Computed values

A neutral missing Pt atom (site 3 of 3) in tetragonal Ca2Pt4CuGe3 (P-4m2, #115) (30-atom simulation cell) was studied in HSE06 hybrid DFT, where its density of states within about 0.4 eV of the Fermi level equals 0.396 states/eV per atom.

I substituting for Cl (1-fold site) in K2NbCl6 (P4/mnc) (1 in 24) was studied in AM05, where its density of states within about 0.4 eV of the Fermi level equals 0.806 states/eV per atom.

Mg6CrS8 (Fm-3m) was studied in r2SCAN meta-GGA, where its density of states within about 0.4 eV of the Fermi level equals 0.501 states/eV per atom, its spin polarisation near the Fermi level equals 45.97 % and its largest spin moment on one atom equals 2.769 μB.

Within DFT (PBEsol), Sc8Nb12Ge11As (Imm2) is found to have a density of states within about 0.4 eV of the Fermi level of 0.542 states/eV per atom.

Within r2SCAN meta-GGA, a neutral missing Sb atom in cubic Zr6BiSb (Pm-3, #200) (32-atom simulation cell) is found to have a density of states within about 0.4 eV of the Fermi level of 1.234 states/eV per atom.

An Y substitutional on La (next to 3 As and 3 Se) in rhombohedral La8As4PSe3 (R-3m, #166) (1 out of 16) was studied in AM05, where its density of states within about 0.4 eV of the Fermi level equals 0.353 states/eV per atom.

Cu substituting for Rh (site 4 of 4) in Ru3Rh4Co7 (P3m1) (8.33% Cu) was studied in r2SCAN meta-GGA, where its density of states within about 0.4 eV of the Fermi level equals 1.012 states/eV per atom, its spin polarisation near the Fermi level equals -19.93 %, its net spin moment of the cell equals 40.77 μB and its largest spin moment on one atom equals 2.041 μB.

Within BEEF-vdW, a neutral missing Fe atom (site 2 of 3) in rhombohedral Ta2NbFe9 (R-3m, #166) (36-atom simulation cell) is found to have a density of states within about 0.4 eV of the Fermi level of 1.104 states/eV per atom, a spin polarisation near the Fermi level of -11.07 %, a net spin moment of the cell of 42.51 μB and a largest spin moment on one atom of 2.194 μB.

rhombohedral PtTe (R-3m, #166) was studied in r2SCAN+D3(BJ), where its density of states within about 0.4 eV of the Fermi level equals 0.441 states/eV per atom.

Within r2SCAN+rVV10, trigonal palladium silicide (P31m, #157) is found to have a density of states within about 0.4 eV of the Fermi level of 0.212 states/eV per atom.

monoclinic WSi5C6 (P2, #3) was studied in r2SCAN+SOC, where its density of states within about 0.4 eV of the Fermi level equals 0.372 states/eV per atom.

Within DFT (PBEsol), monoclinic Ti12Fe3Co (C2/m, #12) is found to have a density of states within about 0.4 eV of the Fermi level of 1.098 states/eV per atom and an energy of mixing from Ti3Fe and Ti3Co in the Immm structure of 1.885 meV/atom.

A neutral Ga vacancy in Mg6CuGa2 (P-62m) (27-atom cell) was studied in r2SCAN meta-GGA, where its density of states within about 0.4 eV of the Fermi level equals 0.332 states/eV per atom.

A Pd substitutional on Pt (site 2 of 3) in monoclinic ZrTi4Pt3Si8 (Pm, #6) (1 out of 6) was studied in HSE06 hybrid DFT, where its density of states within about 0.4 eV of the Fermi level equals 0.355 states/eV per atom.

A neutral missing Zn atom in tetragonal YPdZnGe2 (I-4m2, #119) (25-atom simulation cell) was studied in r2SCAN meta-GGA, where its density of states within about 0.4 eV of the Fermi level equals 0.261 states/eV per atom.

Within HSE06 hybrid DFT, a neutral Ca vacancy in SrCaAuSi3 (Fmmm) (24-atom cell) is found to have a density of states within about 0.4 eV of the Fermi level of 0.237 states/eV per atom.

A Mn substitutional on Ir in cubic Ir4Cu3O12 (Im-3, #204) (1 out of 8) was studied in HSE12s (remark: doubtful: the cell isn't fully relaxed), where its density of states within about 0.4 eV of the Fermi level equals 0.108 states/eV per atom, its spin polarisation near the Fermi level equals -96.25 %, its net spin moment of the cell equals 14 μB and its largest spin moment on one atom equals 2.964 μB.

Within r2SCAN meta-GGA, a Cd substitutional on Zn in tetragonal AgCuZnGeTe4 (I-4, #82) (1 out of 5) is found to have a density of states within about 0.4 eV of the Fermi level of 0.136 states/eV per atom.

Within HSE06 hybrid DFT, neutral Ni on the Ir site in orthorhombic Ti3Ir2NiInAl2 (Amm2, #38) (27-atom simulation cell) is found to have a density of states within about 0.4 eV of the Fermi level of 0.255 states/eV per atom.

A neutral missing Al atom (next to 6 Al, 3 Cu and 3 Pt) in rhombohedral Pt2Cu3Al2 (R3m, #160) (28-atom simulation cell) was studied in DFT (PBEsol), where its density of states within about 0.4 eV of the Fermi level equals 0.446 states/eV per atom.

In substituting for Al (site 2 of 3) in RuCo2Ni3Al6 (P2/m) (16.7% In) was studied in AM05, where its density of states within about 0.4 eV of the Fermi level equals 0.458 states/eV per atom, its spin polarisation near the Fermi level equals 2.64 %, its net spin moment of the cell equals 0.753 μB and its largest spin moment on one atom equals 0.366 μB.

tetragonal SrCa2Zn2 (P4/mbm, #127) was studied in v2-sregTM, where its density of states within about 0.4 eV of the Fermi level equals 0.792 states/eV per atom.

Within OFR2, tetragonal CrPd14Te (P4/mmm, #123) is found to have a density of states within about 0.4 eV of the Fermi level of 1.272 states/eV per atom, a spin polarisation near the Fermi level of 17.14 % and a largest spin moment on one atom of 3.256 μB.

Within HSE06 hybrid DFT, tetragonal Rh4ZnGe2 (P4/mmm, #123) is found to have a density of states within about 0.4 eV of the Fermi level of 0.274 states/eV per atom.